| Crystal | Space group | Case | Functional | Remark | Log10 of the solubility in H atoms per host atom (100 °C) | Log10 of the solubility in H atoms per host atom (400 °C) | Log10 of the solubility in H atoms per host atom (800 °C) |
|---|---|---|---|---|---|---|---|
| V2N | P-31m, No. 162 | H in an interstitial position (H_i), p(H2) = 1 bar, compound formation neglected | r2SCAN+rVV10 on rescaled r2SCAN geometries | not checked against measurements | -2.3 | -3.1 | -3.4 |
| Ta2C | P-3m1 | interstitial H, under 1 bar of H2, if no compound forms | PBEsol on rescaled r2SCAN geometries | not checked against measurements; beyond the dilute limit, so only a formal value | 2.7 | -0.1 | -1.4 |
| TiAl3 | I4/mmm, No. 139 | H in an interstitial position (H_i), p(H2) = 1 bar, compound formation neglected | r2SCAN meta-GGA | not checked against measurements | -5.4 | -4.6 | -4.1 |
| Ni2Si | Pnma, No. 62 | H in an interstitial position (H_i), p(H2) = 1 bar, compound formation neglected | PBEsol on rescaled r2SCAN geometries | not checked against measurements | -13.4 | -9.0 | -6.9 |